With r2SCAN shifted to the HSE06 gap, we obtain for CaZn(AsO4)F (space group C2/c) an onset of direct absorption at 1 per μm of 6.06 eV, a calculated onset above band gap of 0.73 eV, an onset of direct absorption at 10 per μm of 6.68 eV, a direct absorption at 589 nm of 0.00 per μm and an efficiency of an ideal solar cell 0.5 μm thick by direct absorption of 0.0 %.
With r2SCAN+rVV10, we obtain for Rb2YBiS4 (space group P2/m) a shear modulus of 27.6 GPa, a Young's modulus of 69.2 GPa, a Poisson ratio of 0.25, a density of 4.48 g/cm³, a hydrostatic bulk modulus of 46.5 GPa and a universal anisotropy index of 0.82.
Calculations on Cr2Pd4Cu3 (space group C2/m) with r²SCAN yield a states at the Fermi level of 0.45 per eV per atom.
With r²SCAN, we obtain for KNa2Hg4 (space group I4/mmm) an absorption of a small sphere in water (400 to 700 nm) of 24 μm²/μm³ and an absorption of a small sphere in water (700 to 1350 nm) of 11 μm²/μm³.
With r²SCAN, we obtain for La3Ni3Sb4 (space group I-43d) a density of 7.69 g/cm³.
With r2SCAN+rVV10, we obtain for C22H18N4O6 (space group P-1) an electron density of states mass of 2.5 m_e, an effective density of conduction states at 300 K of 1e+20 per cm³, a distance to the next conduction band of 0.12 eV, a hole mass of 5.7 m_e, a hole density of states mass of 3.9 m_e and an effective density of valence states at 300 K of 1.9e+20 per cm³.
Calculations on BaMgPd2 (space group Pmmn) with r²SCAN yield a unscreened plasma energy of free electrons of 3.66 eV, a least unscreened plasma energy over polarisations of 2.10 eV, a lowest plasmon of 6.46 eV, a plasmonic quality −ε1/ε2 at 633 nm of 0.29, a sunlight absorbed by an opaque piece of 45 % and a daylight through a 10 nm film of 41 %.
With r2SCAN+rVV10, we obtain for Ca2LaAgTe4 (space group P2/m) a shear modulus of 21.3 GPa, a Young's modulus of 55.2 GPa, a Poisson ratio of 0.30, a density of 5.46 g/cm³, a hydrostatic bulk modulus of 45.5 GPa and a universal anisotropy index of 0.55.
With r²SCAN, we obtain for GdFe4Al8 (space group I4/mmm) an absorption of a small sphere in water (400 to 700 nm) of 15 μm²/μm³ and an absorption of a small sphere in water (700 to 1350 nm) of 5.5 μm²/μm³.
With r²SCAN, we obtain for CoAuS2 (space group R-3m) a nearest neighbours (Co–S) of 2.25 Å and a nearest neighbours (Au–S) of 2.31 Å.
Calculations on Cu2Fe3Sn(PO4)6 (space group P1) with r2SCAN+U yield a mean Bader basin volume (Cu) of 10.5 Å³, a mean Bader basin volume (Fe) of 7.6 Å³, a mean Bader basin volume (Sn) of 9.6 Å³, a mean Bader basin volume (P) of 2.8 Å³ and a mean Bader basin volume (O) of 15.1 Å³.
With r2SCAN+rVV10, we obtain for KCaAsO4·8H2O (space group Amm2) a mean electron effective mass of 0.56 m_e.
With r²SCAN, we obtain for La2Cr2Ge2N (space group C2/m) a field gradient Vzz (N) of -0.56 ×10²¹ V/m², a field gradient's asymmetry (N) of 0.11, a quadrupole coupling size (N) of 0.275 MHz and a highest NQR line (N) of 0.214 MHz.
Calculations on KCoO2 (space group P4/nmm) with r2SCAN+U yield a distance to the next valence band of its spin of 0.43 eV.
Calculations on Sr2Mg4InSn3 (space group P-4m2) with r²SCAN yield a mean Bader basin volume (Sr) of 22.5 Å³, a mean Bader basin volume (Mg) of 8.4 Å³, a mean Bader basin volume (In) of 40.5 Å³ and a mean Bader basin volume (Sn) of 53.0 Å³.
Calculations on La(CN2)F (space group Cmcm) with r²SCAN yield a bulk modulus of 105 GPa.
Calculations on SrCaBi4 (space group Pm) with r2SCAN+rVV10 yield an elastic constant (C46) of 0.2 GPa.
Calculations on Ni8GaGe2 (space group C2/m) with r²SCAN yield an interband ε2 (0.5 eV) of 73, an interband ε2 (0.75 eV) of 51, an interband ε2 (1 eV) of 36, an interband ε2 (1.25 eV) of 29, an interband ε2 (1.5 eV) of 24 and an interband ε2 (2 eV) of 15.
With r²SCAN, we obtain for YAgAu2 (space group Fm-3m) a mean Bader charge (Y) of 1.84 e, a mean Bader charge (Ag) of -0.05 e and a mean Bader charge (Au) of -0.89 e.
Calculations on Ir2HfGa (space group P4/mmm) with r²SCAN yield a states at the Fermi level of 0.33 per eV per atom.
Calculations on Mg8In3 (space group P-1) with r²SCAN yield a formation energy of -0.10 eV/atom.
With r2SCAN+rVV10, we obtain for Rb2PbS2 (space group P2_1/c) an electron density of states mass of 0.88 m_e, an effective density of conduction states at 300 K of 2.1e+19 per cm³, a distance to the next conduction band of 0.23 eV, a hole mass of 2.5 m_e, a hole density of states mass of 2.0 m_e and an effective density of valence states at 300 K of 7.4e+19 per cm³.
With r²SCAN, we obtain for VPd5Pt6 (space group Cmmm) a field gradient Vzz (V) of 0.85 ×10²¹ V/m², a field gradient's asymmetry (V) of 0.23, a quadrupole coupling size (V) of 1.06 MHz and a highest NQR line (V) of 0.227 MHz.
With r²SCAN, we obtain for Zr2Co3Pt3 (space group Pmmm) a field gradient Vzz (Zr) of 1.58 ×10²¹ V/m², a field gradient's asymmetry (Zr) of 0.97, a quadrupole coupling size (Zr) of 6.72 MHz and a highest NQR line (Zr) of 1.79 MHz.